First-principles data

At the r2SCAN+rVV10 with HSE06 band edges level, monoclinic Zn$_3$Mo$_2$O$_9$(001) on a rhombohedral NaTmS$_2$(0001) substrate (remark: 4f levels left out) shows a band offset VBM(Zn$_3$Mo$_2$O$_9$) − VBM(NaTmS$_2$) of -1.51 eV and a band offset CBM(Zn$_3$Mo$_2$O$_9$) − CBM(NaTmS$_2$) of -0.28 eV.

According to r2SCAN+rVV10 with HSE06 band edges, tetragonal Sr$_4$As$_2$O(001) on a ferroelectric orthorhombic HfO$_2$(100) substrate has a band offset VBM(Sr$_4$As$_2$O) − VBM(HfO$_2$) of 3.38 eV and a band offset CBM(Sr$_4$As$_2$O) − CBM(HfO$_2$) of -0.92 eV.

According to r2SCAN+rVV10 with HSE06 band edges, cubic HfO$_2$(111) on an orthorhombic Ba$_3$P$_4$(100) substrate has a band offset VBM(HfO$_2$) − VBM(Ba$_3$P$_4$) of -4.00 eV and a band offset CBM(HfO$_2$) − CBM(Ba$_3$P$_4$) of 0.36 eV.

At the r2SCAN+rVV10 with HSE06 band edges level, R-3 BaSnF6(01-12) on F-43m TiCoSb(110) shows a band offset VBM(BaSnF$_6$) − VBM(TiCoSb) of -5.99 eV and a band offset CBM(BaSnF$_6$) − CBM(TiCoSb) of 0.36 eV.

At the r2SCAN+rVV10 with HSE06 band edges level, orthorhombic BaI$_2$(101) on a rhombohedral Ge$_4$As$_2$Te$_7$(0001) substrate shows a band offset VBM(BaI$_2$) − VBM(Ge$_4$As$_2$Te$_7$) of -1.45 eV and a band offset CBM(BaI$_2$) − CBM(Ge$_4$As$_2$Te$_7$) of 2.29 eV.

According to r2SCAN+rVV10 with HSE06 band edges, F-43m GaN(110) on Ia-3 La2O3(110) has a band offset VBM(GaN) − VBM(La$_2$O$_3$) of 0.92 eV and a band offset CBM(GaN) − CBM(La$_2$O$_3$) of -0.99 eV. In the lab, the interface of GaN with La2O3 shows a valence band offset of 1.9 eV (GaN's edge is the higher, MBE film, XPS) and a conduction band offset of 1.47 eV (La2O3's edge is the higher, film, MBE La2O3, XPS).

At the r2SCAN+rVV10 level, cubic AlAs(110) on a tetragonal InGaAs$_2$(100) [zincblende (110)] substrate, lattice match 2 (remark: not checked against measurements) shows a band offset VBM(AlAs) − VBM(InGaAs$_2$) of -0.75 eV and a band offset CBM(AlAs) − CBM(InGaAs$_2$) of 0.69 eV.

According to HSE06, cubic InP(110) on a tetragonal CuGaTe$_2$(110) substrate has a band offset VBM(InP) − VBM(CuGaTe$_2$) of -0.74 eV.